When ZnIn2Se4 (P-42m) (-1% biaxial strain in the (001) plane) is calculated with PBEsol, the min. optical phonon freq. at Γ (imag. as negative) is 53.15 cm^-1.
When AlAs3Ga4N2 (R3m) (biaxial ε∥ = -0.5%, (0001) plane) is calculated with PBEsol, the min. optical phonon freq. at Γ (imag. as negative) is 45.32 cm^-1.
We ran HSE06 on In (I4/mmm) (+1.6% uniaxial strain along [110]) and found that its theoretical bandgap is 0.00 eV. In the lab, unstrained In (I4/mmm) shows a band gap of 0 eV (a metal, no gap).
We ran HSE06+D3(BJ) on OP2 (Pnma) and found that its V/N is 13.9 Å3/atom.